Computed values

Q: What does PBEsol ΔSCF on r2SCAN+rVV10 geometries give for a surface O atom (bonded to H and Hf, and to Zr of the adsorbate; accepting an H bond from O, donating an H bond to O; 0.2 Å below the adsorbate-free surface's top heavy atom) beside reacted Zr(NMe2)4 (turned into C8H26N4Zr (with H2 from the slab, on O)) on hydroxylated monoclinic HfO2(-111), with 2.3 terminal OH, 2.3 bridging OH and 2.3 H2O per nm² (coverage 0.76 per nm²) (remark: its lab check passed, but had no case like this; other products may be lower)?
A: The EB(O 1s) (adsorbate-free surface E_vac = 0, calibrated to one experimental line) is 536.34 eV and the O 1s relative binding energy (substrate line set to zero) is 1.45 eV.

Q: What does PBEsol ΔSCF on r2SCAN+rVV10 geometries give for a surface O atom (bonded to H and Si, and to Hf of the adsorbate; 0.1 Å above the adsorbate-free surface's top heavy atom) beside the adsorbed product of the step O-Hf(NEtMe)3* + HCOOH → O-Hf(NEtMe)2(O2CH)* + HNEtMe (earlier: Hf(NEtMe)4 binds at O-H and loses NEtMe as HNEtMe) on α-cristobalite SiO2(101) surface with 4.9 single silanol groups per nm² (0.61 nm⁻² coverage) (remark: its lab check passed, but had no case like this; the product may have lower forms)?
A: The EB(O 1s) (adsorbate-free surface E_vac = 0, calibrated to one experimental line) is 539.48 eV and the O 1s relative binding energy (substrate line set to zero) is 1.53 eV.